Ni7CuAg2Ca2 (space group Pm, monoclinic) was studied in r²SCAN, where its mean nearest-neighbour (NN) distance of copper for a coordination number of 6 equals 2.476 Å and its mean nearest-neighbour (NN) distance of nickel for a coordination number of 6 equals 2.450 Å.